Calculated properties

Si₄C₃Ge in Amm2, No. 38, V_Ge (q = 0) center, supercell size: 32 atoms by vdW-DF-cx -> density of states within about 0.4 eV of the Fermi energy 0.115 states/eV per atom
La₃MnGaS₇ in P6₃, No. 173, V_La (q = 0) center, 24-atom supercell, referenced to the pure elements by HSE06 (remark: not the ground state; doubtful: it includes the strain energy of another functional's geometry) -> E_form 9.2 eV
Au₅Cu₂ in C2/c, No. 15 by r²SCAN+SOC (remark: doubtful: it includes the strain energy of another functional's geometry) -> ΔE_f 0.0 eV per atom
ScAlGeSe in I-4m2 by r2SCAN -> volume 20 Å³ per atom
Ge₃S₂I₂ in C2/m, No. 12, 2D sheet, 2 layers thick by HSE06 (remark: doubtful) -> directionally averaged hole effective mass (harmonic mean) 0.151 m0
CaMg₂Cu₂ in C2/m, No. 12, Bᵢ (q = 0) center, supercell size: 45 atoms by r2SCAN -> density of states within about 0.4 eV of the Fermi energy 0.438 states/eV per atom
Mn₃Sn in P6₃/mmc, No. 194, Cd_Sn center, 1-in-6 replacement by LDA -> density of states within about 0.4 eV of the Fermi energy 1.415 states/eV per atom, spin polarisation near the Fermi level 25.46 %, net spin magnetisation per cell 31.13 μ_B, maximum spin magnetic moment on a single atom 1.848 μ_B
InGaZnO₄ in R3m, No. 160, H_Ga center, 1-in-4 replacement by HSE06 (remark: doubtful: it includes the strain energy of another functional's geometry) -> substitution energy 7.3 eV
SrLaNiO4 in I4mm, Sn substituting for Ni, 1 in 5 by r2SCAN -> a 3.851 Å, c 12.60 Å, average distance from the dopant site to its 6 nearest neighbors 2.026 Å, volumetric strain based on volume per atom 3.397 %
L12 Pt₃Sn in Pm-3m, No. 221, (311) surface, 4.8 Å slab by vdW-DF2 -> workfunction 5.2 eV
Zr₃FeN in Cmcm, No. 63 by PBEsol (remark: without LO-TO splitting) -> maximum zone-center phonon frequency (no LO-TO splitting) 488 cm^-1
Rb₃NiF₇ in P4/mbm, No. 127, S_F center (6-fold site), 1-in-28 replacement by r2SCAN (remark: doubtful: two programs disagree under PBEsol) -> maximum spin magnetic moment on a single atom 1.322 μ_B
Ti4InC2P in P-6m2, (11-20) surface, 6.2 Å film by TASK -> density of states within about 0.2 eV of the Fermi energy 0.554 states/eV per atom
Pb₄CdSTe₄ in C2/m, No. 12, Te_Pb (q = 0) center (next to 3 S and 3 Te), supercell size: 30 atoms by r2SCAN -> average outward displacement of the defect's nearest neighbors 0.089 Å, largest atomic shift in the host crystal 0.499 Å
ThZr₃N₄I₄ in I4mm, No. 107 by rev-vdW-DF2 -> effective mass of electrons 1.65 m0
Ta₃Mo₃S₅NSe₆, 2D sheet, middle one of the dopant pairs by r2SCAN -> a 11.49 Å, b-axis length 19.91 Å, out-of-plane distance between the outermost atoms 3.482 Å, minimum N–N separation 5.690 Å
Mg₆PtAg₂ in P-3m1, No. 164 by HSE06 (remark: doubtful: it includes the strain energy of another functional's geometry) -> ΔE_f -0.3 eV per atom
Mg4AgIn5 in P4/mmm by PBEsol -> bulk modulus B 49 GPa
CuClI in C2/m, No. 12 by rev-vdW-DF2 -> ΔE_f -0.5 eV per atom
Na₂YScSe₄ in P2/m, No. 10 by r2SCAN -> calculated widest gap in the density of states around E_F 1.875 eV, calculated HOMO-LUMO gap 1.875 eV
Nb₂WCrC₂ in P4mm, No. 99 by r2SCAN -> density of states within about 0.2 eV of the Fermi energy 0.525 states/eV per atom
MoIr₂Al in P4/mmm, No. 123 by PBEsol -> bulk modulus B 289 GPa
NbMo2Al8 in C2/m, (100) surface, 13.6 Å film by HSE06 -> calculated bandgap 0.0 eV
ε-FeSi in P213, Bi substituting for Si, 1 in 16 by PBEsol (remark: doubtful) -> net spin magnetisation per cell 1 μ_B